[r²SCAN] tetragonal MgFe4Al2Si [P4/mmm]: net magnetization = 0.00 Bohr magnetons per atom